Computed values

Ga5AlP4Sb2 [Pmm2] by TM -> electron effective mass m* 0.17 m_e
MoO3-II [P21/m], +1.5% shear strain between [100] and [010] by rev-vdW-DF2 -> absorption edge at α = 10 μm⁻¹ 2.915 eV, reflectance at 589 nm 23.39 %, index of refraction n for 589 nm light 2.873, optical extinction coefficient at a wavelength of 589 nm 0.000, index of refraction n for 193 nm light 1.832, optical extinction coefficient at a wavelength of 193 nm 0.952 [measured: unstrained MoO3 (Pnma): refractive index 2.3]
Cr2Co3Cu [P4/mmm] by PBEsol -> ρ_calc 9.050 g/cm3, mean nearest-neighbour (NN) spacing 2.424 Å, lattice parameter along the a axis 2.468 Å, cell length c 10.37 Å, mean Co-site bond distance (CN = 12) 2.461 Å
rhombohedral RuYF6 [R-3m, rhombohedral] by PBEsol (remark: doubtful: the cell is unstable against strain in DFT) -> C11 -60.82 GPa, C12 317.8 GPa, C13 94.43 GPa, C33 254.2 GPa, C44 -239.7 GPa